First-principles data

Compound  Case  Functional  Remark  ¹⁷O quadrupole coupling constant (C_Q) [MHz]
amorphous InGaZnO₄ (a-InGaZnO₄)  O atom (bonded to 2 In and 1 Ga at 1.81 to 2.29 Å), pristine, quenched model 3  r2SCAN with semicore states  such values missed their lab check; a learned potential made the glass  4.43